First-principles data

* InGa₂As₃ (No. 156): PBEsol formation energy -0.25 eV per atom